Na3LaU2N6 (C2/m) was studied in r2SCAN, where its electrons per atom (filled shells, U 5f) equals 2.6, its band centre from the valence band top (filled shells, U 5f) equals -1.69 eV, its electrons per atom (filled shells, N 2p) equals 3.9 and its band centre from the valence band top (filled shells, N 2p) equals -2.14 eV.
Cs$_2$RbCd$_2$Br$_7$ (I4/mmm) was studied in r²SCAN+rVV10, where its electron density of states mass equals 0.46 m_e, its effective density of conduction states at 300 K equals 7.7e+18 per cm³, its distance to the next conduction band equals 1.33 eV, its hole mass equals 3.4 m_e, its hole density of states mass equals 7.3 m_e and its effective density of valence states at 300 K equals 4.9e+20 per cm³.
ordered Cs$_{0.5}$K$_{0.5}$Po$_2$ (P4/mmm) was studied in r²SCAN+rVV10, where its nearest neighbours (Po–Po) equals 3.31 Å, its nearest neighbours (K–Po) equals 3.68 Å and its nearest neighbours (Cs–Po) equals 3.96 Å.
Within r2SCAN, AgAu4ZnAl2 (R-3m) is found to have a width of hyperbolic range of 0.00 eV and a mean interband ε2 from 800 to 2500 nm of 17.
Y$_3$RuO$_7$ (C222$_1$) was studied in r2SCAN, where its mean Bader basin volume (Y) equals 12.3 Å³, its mean Bader basin volume (Ru) equals 10.0 Å³ and its mean Bader basin volume (O) equals 13.6 Å³.
Within r²SCAN+rVV10, ordered RbI$_{0.2}$Br$_{0.8}$ (Immm) is found to have an electrons per atom (filled shells, Rb 4p) of 6.0, a band centre from the valence band top (filled shells, Rb 4p) of -9.17 eV, an electrons per atom (filled shells, I 5p) of 5.7, a band centre from the valence band top (filled shells, I 5p) of -0.36 eV, an electrons per atom (filled shells, Br 4p) of 5.8 and a band centre from the valence band top (filled shells, Br 4p) of -0.80 eV.
Within r²SCAN+rVV10, Rb$_3$AgTe$_2$ (R-3c) is found to have an electrons per atom (filled shells, Rb 4p) of 6.0, a band centre from the valence band top (filled shells, Rb 4p) of -10.83 eV, an electrons per atom (filled shells, Ag 4d) of 9.9, a band centre from the valence band top (filled shells, Ag 4d) of -3.32 eV, an electrons per atom (filled shells, Te 5s) of 1.8 and a band centre from the valence band top (filled shells, Te 5s) of -9.25 eV.
Within r²SCAN+rVV10, K$_2$SrHgCl$_6$ (R3) is found to have a mean Bader charge (K) of 0.87 e, a mean Bader charge (Sr) of 1.62 e, a mean Bader charge (Hg) of 0.99 e and a mean Bader charge (Cl) of -0.73 e.
Cr2CoP3 (Pm) was studied in r2SCAN, where its nearest neighbours (Co–P) equals 2.23 Å and its nearest neighbours (Cr–P) equals 2.29 Å.
LiLaAmSbO$_6$ (P-1) was studied in r2SCAN, where its field gradient Vzz (La) equals -13.1 ×10²¹ V/m², its field gradient's asymmetry (La) equals 0.82, its quadrupole coupling size (La) equals 65.4 MHz and its highest NQR line (La) equals 13.0 MHz.
Rh2ZnB2 (I4/mmm) was studied in r2SCAN, where its plasma frequency equals 3.52 eV, its rms Fermi velocity equals 4.69 ×10⁵ m/s, its resistivity times mean free path equals 20.2 ×10⁻¹⁶ Ω m², its lowest plasma frequency equals 2.02 eV, its highest plasma frequency equals 4.07 eV and its resistivity times mean free path along best axis equals 15.5 ×10⁻¹⁶ Ω m².
Within r2SCAN, Ti4ZnBi2 (I4/mcm) is found to have a calculated band gap with spin-orbit coupling of 0.00 eV.
Within r2SCAN, Mn3RuN (Pmmm) is found to have a nearest neighbours (Mn–N) of 1.94 Å and a nearest neighbours (Mn–Ru) of 2.71 Å.
Within r²SCAN+U, MnHfSb$_2$O$_8$ (Cmmm) is found to have an electrons per atom (filled shells, Mn 3d) of 5.1, a band centre from the valence band top (filled shells, Mn 3d) of -2.21 eV, an electrons per atom (filled shells, Hf 5d) of 1.7, a band centre from the valence band top (filled shells, Hf 5d) of -4.96 eV, an electrons per atom (filled shells, Sb 5s) of 0.7 and a band centre from the valence band top (filled shells, Sb 5s) of -9.72 eV.
SrLaS2F (No. 129) was studied in r2SCAN, where its distance to the next valence band equals 0.00 eV.
Cr$_2$PaSe$_6$ (C2/m) was studied in r²SCAN+rVV10, where its magnetisation equals 0.30 T and its spin polarisation at Fermi level equals 29 %.